Computed values

## bare α-Al2O3(0001), surface Al atom (bonded to 3 O, and to 2 Cl of the adsorbate; 0.5 Å above the adsorbate-free surface's top heavy atom) beside reacted Si2Cl6 (split into Cl5Si2 (on Al and O) and Cl (on Al)), coverage 0.73 per nm²
HSE06 ΔSCF on r2SCAN+rVV10 geometries results
remark: its lab check passed, but had no case like this; its calibration, in a metal, may not carry over; other products may be lower
aluminum 2p3/2 ionisation energy referred to the adsorbate-free surface's vacuum level after calibration against a single measured line: 79.25 eV